Simulation summary

thermal ALD of Mo on Mo(111) from Mo(CO)6, then NH3, doses: 10 Pa for 2 s then 100 Pa for 10 s, with 5 s purges
functional: a mean-field microkinetic model on RPBE//rev-vdW-DF2 (worse than guessing on published processes)
remark: this model missed its lab check; the model has no sink for the precursor's carbon, so any that stays limits growth; saturation is unsure, as dense layers rebuild the surface; unlimited, CVD-like growth from an endless supply of gas, with solid Mo2C favoured
net growth per cycle (GPC) of Mo at 400 °C: 300 atoms/nm²